## Na2InPaTe4 (sodium indium protactinium telluride) (space group #10)
r2SCAN+rVV10 results
In 5s partial density of states at the Fermi level per eV per In atom: 0.73
In 5p partial density of states at the Fermi level per eV per In atom: 0.021
Pa 6d partial density of states at the Fermi level per eV per Pa atom: 0.49
Pa 5f partial density of states at the Fermi level per eV per Pa atom: 0.86
Te 5s partial density of states at the Fermi level per eV per Te atom: 0.009
Te 5p partial density of states at the Fermi level per eV per Te atom: 0.16

## intermetallic WAl12 (space group #204)
DFT-r2SCAN results
W 5d partial density of states at the Fermi level per eV per W atom: 0.48
Al 3p partial density of states at the Fermi level per eV per Al atom: 0.18

## CaAgZn (space group Ima2)
DFT-r2SCAN results
Ca 3d partial density of states at the Fermi level per eV per Ca atom: 0.57
Ag 4d partial density of states at the Fermi level per eV per Ag atom: 0.030
Zn 3d partial density of states at the Fermi level per eV per Zn atom: 0.006

## Y6AsP3S2 (space group #12)
DFT-r2SCAN results
Y 4d partial density of states at the Fermi level per eV per Y atom: 0.40
As 4s partial density of states at the Fermi level per eV per As atom: 0.002
As 4p partial density of states at the Fermi level per eV per As atom: 0.081
P 3p partial density of states at the Fermi level per eV per P atom: 0.066
S 3p partial density of states at the Fermi level per eV per S atom: 0.057